Relaxed structures from a DFT study of the aqueous cleavage of the Si-Si bond of SiH(SiH3)F-SiH3 (a cluster model of silicon) by NH2O⁻; 3 further explicit waters

They can include metastable forms and fragments. Learned potentials proposed many of the starting structures.

The reactants' complex (1 F, 15 H, 1 N, 4 O and 3 Si atoms, charge -1, singlet), relaxed in B3LYP-D4 in a continuum of water:
24
pbc="F F F"
F 0.803 -3.179 -2.026
Si 0.797 -1.697 -1.256
Si -1.481 -1.168 -1.044
Si 2.094 -0.306 -2.631
O 0.951 0.48 0.097
N 0.402 1.782 -0.1
O -1.581 2.524 1.852
O -1.926 0.183 3.084
O 0.473 -0.181 2.557
H 1.449 -2.024 0.034
H -1.743 0.225 -1.493
H -1.927 -1.3 0.367
H -2.306 -2.08 -1.883
H 2.359 -0.961 -3.941
H 1.393 0.977 -2.895
H 3.402 -0.006 -1.991
H 1.199 2.395 -0.297
H -0.132 1.731 -0.973
H -0.869 2.308 1.203
H -1.758 1.649 2.316
H -0.577 -0.073 2.789
H -2.449 -0.39 2.506
H 0.678 -1.121 2.663
H 0.748 0.232 1.062

The products' complex (1 F, 15 H, 1 N, 4 O and 3 Si atoms, charge -1, singlet), relaxed in B3LYP-D4 in a continuum of water:
24
pbc="F F F"
F -0.397 -2.936 -1.288
Si -0.529 -1.178 -1.146
Si -1.7 -1.534 0.877
Si 1.987 -1.678 2.402
O -0.738 0.6 -0.918
N -0.32 1.446 -1.991
O -0.46 4.043 -1.075
O 1.154 -0.999 -1.229
O -0.3 2.271 1.202
H -1.223 -1.123 -2.471
H -3.057 -2.085 0.571
H -1.927 -0.34 1.74
H -1.037 -2.558 1.736
H 1.91 -2.746 1.378
H 3.392 -1.21 2.52
H 1.541 -2.215 3.711
H -0.893 1.198 -2.807
H 0.641 1.176 -2.232
H 0.365 4.482 -1.329
H -0.4 3.124 -1.48
H 1.619 -1.836 -1.366
H -0.301 3.075 0.648
H -0.454 1.561 0.53
H 1.123 -0.538 2.016

An intermediate (1 F, 15 H, 1 N, 4 O and 3 Si atoms, charge -1, singlet), relaxed in B3LYP-D4 in a continuum of water:
24
pbc="F F F"
F 0.967 -2.951 -2.192
Si 0.819 -1.616 -0.999
Si -1.333 -2.417 -0.449
Si 1.054 -0.113 -2.802
O 0.753 -0.169 0.165
N 0.853 -0.458 1.555
O -0.782 3.558 1.58
O 1.156 1.964 2.914
O -1.268 1.537 -0.191
H 1.985 -2.163 -0.238
H -1.964 -1.745 0.727
H -1.358 -3.883 -0.169
H -2.258 -2.2 -1.599
H 2.328 -0.375 -3.535
H -0.04 -0.318 -3.796
H 1.053 1.336 -2.456
H 0.029 -1.012 1.823
H 1.659 -1.087 1.672
H -1.575 3.683 2.123
H -1.024 2.845 0.935
H 1.038 1.091 2.448
H 0.492 2.555 2.499
H -2.07 1.044 0.037
H -0.518 0.892 -0.052

An intermediate (1 F, 15 H, 1 N, 4 O and 3 Si atoms, charge -1, singlet), relaxed in B3LYP-D4 in a continuum of water:
24
pbc="F F F"
F -0.389 1.949 -2.203
Si -0.691 0.814 -1.037
Si 0 -1.204 -1.989
Si -2.045 -1.485 0.822
O 0.194 1.385 0.269
N 1.624 1.221 0.187
O -0.944 1.39 2.825
O 2.96 1.154 -2.311
O 1.198 -1.27 1.807
H -2.098 1.071 -0.685
H 1.005 -1.89 -1.144
H 0.631 -0.959 -3.322
H -1.172 -2.084 -2.22
H -2.194 -2.912 1.338
H -2.7 -0.777 2.011
H -3.242 -1.466 -0.112
H 1.993 2.054 0.653
H 1.817 0.423 0.81
H 0.316 -1.272 1.358
H -1.572 0.656 2.715
H -0.5 1.433 1.951
H 2.462 1.173 -1.454
H 2.34 1.518 -2.96
H 1.007 -0.922 2.692

An intermediate (1 F, 15 H, 1 N, 4 O and 3 Si atoms, charge -1, singlet), relaxed in B3LYP-D4 in a continuum of water:
24
pbc="F F F"
F 1.38 -2.167 2.201
Si 0.775 -1.404 0.775
Si 2.866 -0.375 0.441
Si -2.98 -1.282 -1.529
O -0.408 -0.649 1.737
N -1.151 0.504 1.337
O 0.564 1.865 -1.622
O 0.094 -0.646 -0.869
O 0.435 2.696 0.941
H 0.381 -2.701 0.183
H 3.948 -1.398 0.513
H 3.037 0.357 -0.843
H 3.119 0.597 1.544
H -4.104 -0.91 -0.568
H -3.354 -2.745 -1.724
H -3.607 -0.729 -2.802
H -0.143 1.89 1.127
H -1.776 0.664 2.132
H 0.627 2.286 -0.725
H 1.453 1.93 -2.002
H -0.906 -0.857 -1.115
H 1.243 2.558 1.457
H -1.765 0.215 0.561
H 0.274 0.301 -1.148

A reactant or product on its own (1 F, 6 H, 1 N, 1 O and 2 Si atoms, singlet), relaxed in B3LYP-D4 in a continuum of water:
11
pbc="F F F"
N 0.815 -1.149 -1.247
O 0.358 -1.605 0.052
Si 0.13 -0.336 1.098
F 1.591 0.161 1.63
Si -0.898 1.484 0.036
H 1.727 -1.6 -1.368
H 0.184 -1.611 -1.909
H -0.539 -0.952 2.262
H 0.117 2.305 -0.669
H -1.9 0.976 -0.935
H -1.586 2.327 1.049
